ScTaCdAs (No. 59) by PBEsol => density of states within about 0.2 eV of the Fermi energy 0.634 states/eV per atom
SrSnI2 (P-3m1) by LDA => density of states within about 0.2 eV of the Fermi energy 0.746 states/eV per atom, Fermi velocity averaged over the Fermi surface 3.643 10⁵ m/s
cubic SrTiO$_3$ (No. 221), on the lattice of BaTiO3 by PBE => calculated energy band gap 1.7 eV; vs measured: unstrained SrTiO3 (Pm-3m): band gap = 3.2 eV (298 K)
MnCoPdNi (No. 47), +1% biaxial strain in the (001) plane by r²SCAN => net magnetization 1.7 μ_B/atom
WCrSi$_4$ (No. 65), +0.8% biaxial strain in the (001) plane by r²SCAN => calculated energy band gap 0.0 eV
CoAgSn$_8$ (No. 21) by PBEsol => density of states within about 0.2 eV of the Fermi energy 0.390 states/eV per atom
CuBeAs (P63/mmc) by revPBE => volume 15 A^3/atom
LuGaAl2O6 (R3) by MACE-MPA-0+D3(BJ) (machine-learned potential) => elastic stiffness constant C$_{44}$ 95.75 GPa, ν$_H$ 0.296, v$_L$ (polycrystal) 7.062 km/s, aggregate shear-wave velocity V$_S$ 3.800 km/s, Θ$_D$ (elastic) 587.3 K
ordered Hf$_{0.8}$Zr$_{0.2}$N (No. 166), -1% biaxial strain in the (0001) plane by PET-MAD-S 1.6 (machine-learned potential) => volume 12 A^3/atom
ZrHfSiO6 (P2), at 0.5 GPa by PBEsol => largest O–ligand distance in the first coordination shell 1.945 angstrom, (V − V$_0$)/V$_0$ -0.603 %
cubic BaCl2 (Fm-3m) by PBE+D3(BJ) => aggregate shear-wave velocity V$_S$ 1.855 km/s, Θ$_D$ (elastic) 194.1 K
Cu$_3$Rh (No. 166) by PBE => basal-plane ρλ 7.604 10⁻¹⁶ Ω m², out-of-plane (c-axis) ρλ product 9.003 10⁻¹⁶ Ω m²
orthorhombic RuB$_2$, +1% uniaxial strain along [001] by r²SCAN (remark: without LO-TO splitting) => ω$_{max}$(Γ) 837 cm⁻¹
ordered Ge$_{0.0625}$Si$_{0.9375}$ (No. 38) by HSEsol => calculated energy band gap 1.1 eV
KNi$_2$PBr (No. 107), at 3 GPa by WC => density of states within about 0.2 eV of the Fermi energy 0.700 states/eV per atom
ordered SnSSe$_{0.5}$Te$_{0.5}$ (No. 156) by LDA => density of states within about 0.2 eV of the Fermi energy 0.244 states/eV per atom
Ca3VRuO7 (I4mm) by PBE+U => lattice constant a 3.871 angstrom, length of lattice vector c 19.54 angstrom
Ga$_4$C$_3$ (No. 166) by LDA (remark: doubtful: it includes the strain energy of another functional's geometry) => ΔH$_f$ 0.5 eV per atom
MoSSe, free-standing 2D crystal by LDA (remark: doubtful) => ionization energy 5.5 eV
InSbPAs (No. 25), +1.5% biaxial strain in the (010) plane by PET-OMAD-S (machine-learned potential) => ΔE vs. the undeformed cell 2.461 meV per atom, average of the two in-plane principal stresses (tension taken as positive) 0.922 GPa
NaGaSi2O6 (C2/c), +2.25% uniaxial strain along [100], other dimensions held by GLLB-SC => calculated energy band gap 6.9 eV
TiMo$_4$Cr$_3$N$_8$ (No. 156) by MACE-MPA-0 (machine-learned potential) => ΔH$_f$ -0.6 eV per atom
TaMo3CN (Cm), +0.75% biaxial strain in the (001) plane by PBEsol => calculated energy band gap 0.0 eV
Cr3Ge (Pm-3m) by PBEsol => volume 12 A^3/atom